DFT results

DFT-PBEsol run on LiTaTeO6 (Imma, no. 74) finished: E_f = -1.88 eV atom⁻¹
DFT-PBE run on PdAuSn4Sb4 (C222, no. 21) finished: atomic volume = 26.6 A^3/atom